{"formula": "Ga3InB4Se8", "sg": "P3m1, no. 156", "xc": "rev-vdW-DF2", "atomic volume [Å^3/atom]": 21}
{"formula": "PtNiNb", "sg": "Pma2, no. 28", "xc": "HISS", "magnetic moment [μB/atom]": 0.4}
{"formula": "Al2Ga3P4As", "sg": "R3m", "xc": "rSCAN", "remark": "doubtful: it includes the strain energy of another functional's geometry", "E_f [eV atom⁻¹]": -0.6}
{"formula": "La2AlO2", "sg": "I4/mmm", "xc": "HSEsol+SOC", "atomic volume [Å^3/atom]": 23}
{"formula": "Al6Fe5", "sg": "Immm, no. 71", "xc": "GGA-PBEsol", "atomic volume [Å^3/atom]": 13}
{"formula": "Cr2KF7", "sg": "Cmmm, no. 65", "xc": "r²SCAN", "remark": "not the ground state", "maximum local spin moment [μB]": 2.563}
{"formula": "NbCr3Ag2S8", "sg": "R-3m, no. 166", "case": "uud spin arrangement", "xc": "r²SCAN", "theoretical energy band gap [eV]": 0.0}
{"formula": "Ni5CoS8", "sg": "F-43m, no. 216", "case": "+1.6% [110] uniaxial strain", "xc": "r²SCAN", "atomic volume [Å^3/atom]": 15}
{"formula": "AlCuRu2", "sg": "P2/m, no. 10", "xc": "r²SCAN", "⟨d_NN⟩ (Ru site, 12-fold coordination) [Å]": 2.660}
{"formula": "RbAgC2", "sg": "P42/mmc", "xc": "LDA", "atomic volume [Å^3/atom]": 24}
{"formula": "Rh2CoFe5", "sg": "P4/mmm, no. 123", "xc": "r²SCAN", "theoretical energy band gap [eV]": 0.0}
{"formula": "MgAg2F8", "sg": "I422", "xc": "r²SCAN", "E_f [eV atom⁻¹]": -1.9}
{"formula": "NiPtHf2Si2", "sg": "R3m, no. 160", "case": "fixed Ti2PtNiSi2 cell", "xc": "r²SCAN", "mean distance to the closest neighbouring atom [Å]": 2.423, "Hf-site bond distance averaged over the first neighbor shell [Å]": 2.624}
{"formula": "Zr4TiC4", "sg": "I4/m", "xc": "PET-OMAD-S (machine-learned potential)", "atomic volume [Å^3/atom]": 14}
{"formula": "YAl6BN8", "sg": "P3m1", "xc": "r²SCAN", "hole conductivity effective mass (directional harmonic mean) [m_e]": 1.213}
{"formula": "ScInO3", "sg": "P63/mmc, no. 194", "xc": "GGA-PBEsol", "ρ_calc [g/cm3]": 5.398, "mean distance to the closest neighbouring atom [Å]": 2.082, "lattice parameter a [Å]": 3.431, "lattice constant c [Å]": 12.54, "⟨d_NN⟩ (Sc site, 5-fold coordination) [Å]": 2.032}